Calculated properties

According to DFT-r2SCAN, W2Cr3Mo (space group Amm2) has a volume per atom of 13.7 Å^3/atom.
At the DFT-PBEsol level, SrCaNCl (space group R-3m) shows a calculated Eg (direct) of 1.984 eV.
At the DFT-r2SCAN level, TiNiAl2 (space group P4/mmm) shows a lattice parameter a of 2.843 Å, a c of 6.845 Å, a ρ of 4.817 g/cm^3 and a ⟨dNN⟩ of 2.562 Å.
According to PET-OMat-S (machine-learned potential), CoIr3Sb4Te4 (space group R3) (biaxially strained by -1.2% in the (0001) plane) has a volume per atom of 21.8 Å^3/atom.